Computed values

* As dangling bond (backed by two Ga and one Al) with added NH2 near the interface of Al2O3 on As-terminated GaAs(001), site in GaAs, distance to interface 2 = 1.0 Å, lower (001) face with As termination, next to Al2O3: DFT-HSE06 (remark: one site in one model; one charge is only metastable; a lower structure may be missing; the passivant also bonds to other atoms; includes a wider rearrangement of the stack; this method missed its lab check) E_t − E_v (+2/0), GaAs -0.76 eV, E_t − E_v (+1/0), GaAs -1.57 eV
* •As≡Ga3 dangling bond with an added Cl, near the interface of HfO2 on GaAs(110), 1.1 Å into GaAs from interface 2, the lower-side (110) GaAs–HfO2 interface: HISS (remark: one site in one model; one charge is only metastable; a lower structure may be missing; the passivant also bonds to other atoms; the passivant doesn't stay bonded at the defect; the defect moves or rebonds away from this site; a nearby site is lower; a lower state of another sort isn't counted; its depth differs with its charge; the same calculation in HSE06 missed its lab check) E_t − E_v (0/-1), GaAs -0.18 eV